Computed values

formula  space group  case  theory  remark  formation energy E_f [eV]
KH3O2  No. 14  neutral oxygen vacancy (V_{O}) (6-fold site), 24-atom cell, from the pure elements  TM  doubtful: it includes the strain energy of another functional's geometry  3.53
Nb5GaSb2  No. 15  neutral antimony vacancy (V_{Sb}), 32-atom cell, from the pure elements  DFT (PBEsol)  -  3.67
La2Rh4Ge3Si  P-4m2  neutral Ge vacancy (5-fold site), 30-atom cell, from the pure elements  PET-OMAD-S (machine-learned potential)  -  2.91
Ca9In4N  No. 2  neutral calcium vacancy (V_{Ca}) (13-fold site), 28-atom cell, from the pure elements  PET-OMAD-S (machine-learned potential)  -  1.47
NbNiSi2  P4/nmm  neutral Si vacancy (4-fold site), 32-atom cell, from the pure elements  DFT (PBEsol)  -  3.15
MgLa2Rh4Si3  No. 115  neutral native lanthanum interstitial (La_{i}), 30-atom cell, from the pure elements  PET-OMat-S (machine-learned potential)  -  3.49
Ca2Ir4Ga3Sn  No. 115  neutral iridium vacancy (V_{Ir}) (site 1 of 3), 30-atom cell, from the pure elements  DFT (r2SCAN)  -  1.13
SrBi2O6  P63/mcm  neutral Li interstitial, 36-atom cell, from the pure elements  MS0  doubtful: it includes the strain energy of another functional's geometry  -2.57
HfSiC2  No. 115  neutral hafnium vacancy (V_{Hf}), 32-atom cell, from the pure elements  WC  doubtful: it includes the strain energy of another functional's geometry  3.72
HfMoFe4  No. 216  neutral molybdenum on the hafnium site (Mo_{Hf}), 24-atom cell, from the pure elements  DFT (PBEsol)  -  0.47
YRuGa  No. 187  neutral yttrium on the gallium site (Y_{Ga}), 36-atom cell, from the pure elements  hybrid DFT (HSE06)  doubtful: it includes the strain energy of another functional's geometry  1.34
Nb8Ge  No. 69  neutral germanium on the niobium site (Ge_{Nb}) (next to 2 Ge and 12 Nb), 36-atom cell, Ge-rich  DFT (r2SCAN)  -  -1.07
Hf2TaAu  No. 123  neutral tantalum vacancy (V_{Ta}), 32-atom cell, from the pure elements  DFT (PBEsol)  doubtful: it relaxed to a cell whose proportions differ from the given one's by over 8%  1.81
Au3Ag3Al2  No. 189  neutral oxygen interstitial (O_{i}), 24-atom cell, from the pure elements  hybrid DFT (HSE06)  doubtful: it includes the strain energy of another functional's geometry  -1.29
MgSn4Te5  C2/m  neutral Sn vacancy (site 1 of 2), 30-atom cell, from the pure elements  PET-OMat-S (machine-learned potential)  -  0.46
MnIn2SnO6  No. 148  neutral tin on the indium site (Sn_{In}), 30-atom cell, from the pure elements  vdW-DF2  not the ground state; doubtful: it includes the strain energy of another functional's geometry  1.17
Y8S7  No. 139  neutral yttrium vacancy (V_{Y}) (site 3 of 3), 30-atom cell, S-rich  SevenNet-l3i5 (machine-learned potential)  -  -1.77
HgGeF6  No. 148  neutral lithium interstitial (Li_{i}), 32-atom cell, from the pure elements  DFT (PBEsol)  -  -2.98
Zr5C2N3  No. 139  neutral nitrogen vacancy (V_{N}) (site 2 of 2), 50-atom cell, from the pure elements  hybrid DFT (HSE06)  doubtful: it includes the strain energy of another functional's geometry  3.21
Ir2PtNiAl4  No. 99  neutral aluminum vacancy (V_{Al}) (next to 6 Al, 4 Ir and 4 Pt), 32-atom cell, from the pure elements  r²SCAN+rVV10  -  2.10
RuRhPt6  No. 123  neutral ruthenium vacancy (V_{Ru}), 32-atom cell, from the pure elements  hybrid DFT (HSE06)  doubtful: it includes the strain energy of another functional's geometry  0.52
ZrPdIn2  No. 123  neutral native indium interstitial (In_{i}), 32-atom cell, from the pure elements  DFT (PBEsol)  -  4.59
In8As7Sb  No. 115  neutral antimony on the arsenic site (Sb_{As}) (site 3 of 3), 32-atom cell, from the pure elements  SG4  doubtful: it includes the strain energy of another functional's geometry  0.28
BaSO4  No. 62  neutral sulfur vacancy (V_{S}), 48-atom cell, from the pure elements  r²SCAN+D3(BJ)  -  13.99
Li3TaO4  No. 13  neutral lithium vacancy (V_{Li}) (site 4 of 6), 48-atom cell, from the pure elements  DFT (r2SCAN)  -  5.17
Cr2TiO4  No. 70  neutral native oxygen interstitial (O_{i}), 28-atom cell, from the pure elements  hybrid DFT (HSE06)  -  -1.30
Mg14InSn  No. 123  neutral magnesium vacancy (V_{Mg}) (site 3 of 5), 32-atom cell, from the pure elements  DFT (PBEsol)  -  0.66
V2CuAl  No. 123  neutral copper on the vanadium site (Cu_{V}), 32-atom cell, from the pure elements  PET-OMAD-S (machine-learned potential)  -  0.57
YCuIn5  No. 123  neutral yttrium vacancy (V_{Y}), 28-atom cell, from the pure elements  DFT (r2SCAN)  doubtful  2.08
Sn7SiGe8  No. 1  neutral germanium vacancy (V_{Ge}) (site 6 of 8), 32-atom cell, from the pure elements  DFT (r2SCAN)  doubtful  2.27
Al3BP2As2  No. 25  neutral phosphorus on the boron site (P_{B}), 72-atom cell, from the pure elements  DFT (LDA)  doubtful: it includes the strain energy of another functional's geometry  -0.28
RhPd3Te6  No. 146  neutral tellurium vacancy (V_{Te}) (site 1 of 2), 30-atom cell, from the pure elements  hybrid DFT (HSE06)  doubtful: it includes the strain energy of another functional's geometry  1.01